{"compound": "amorphous InGaZnO4", "system": "O atom (neighbours Ga at 1.81 Å (which has 4 O), Zn at 1.86 Å (3 O), Zn at 2.03 Å (4 O); 3.14 Å from the defect) at an O vacancy (charge 0; the missing O was bonded to 1 In, 1 Ga and 1 Zn; nearest metals In at 1.6 Å, Ga at 1.7 Å, Zn at 2.2 Å, Zn at 3.0 Å and Ga at 3.6 Å), 1 eV broadening, energy scale calibrated to ZnO's measured peak", "method": "r²SCAN with a full core hole", "remark": "such values missed their lab check; a learned potential made the glass", "onset of the O K-edge absorption (where the cross-section reaches 0.25 Mb) [eV]": 531.86, "centroid of the O K-edge absorption (over 528 to 548 eV) [eV]": 538.73, "peak energy of the O K-edge absorption (1st of 2 peaks) [eV]": 534.6, "peak energy of the O K-edge absorption (2nd of 2 peaks) [eV]": 545.4}